{"compound": "tetragonal CHN", "system": "pressure: 1 GPa", "method": "r2SCAN+D3(BJ)", "remark": "doubtful", "hole mass (harmonic mean over directions) [m_e]": 2.299}